Calculated properties

| Crystal | Symmetry | Functional | Colour CIELAB (L*) | Colour CIELAB (a*) | Colour CIELAB (b*) | Colour CIELAB (C*) |
|---|---|---|---|---|---|---|
| Mg₁₄NiCu | Amm2 | r2SCAN | 94 | 0.00 | 0.00 | 1 |
| ScMg2Pt9 | P4/mmm | r2SCAN | 82 | -4 | -8 | 9 |
| Sc3IrIn3Sn2 | P-62m | r2SCAN | 75 | 0.00 | -6 | 6 |
| Pr₂Co₆Al₁₉ | C2/m | r2SCAN | 76 | 0.00 | 1 | 1 |
| La3Pd2Sn3 | Cmcm | r2SCAN | 74 | 0.00 | 3 | 3 |
| Sr₃LaMg₄ | P4/mmm | r2SCAN | 79 | -3 | 1 | 3 |
| La₂Au₃Ga₄Al | P4̄m2 | r2SCAN | 78 | 2 | 2 | 3 |
| Mg₄Pd₅Sn₆ | R3m | r2SCAN | 82 | 3 | 14 | 15 |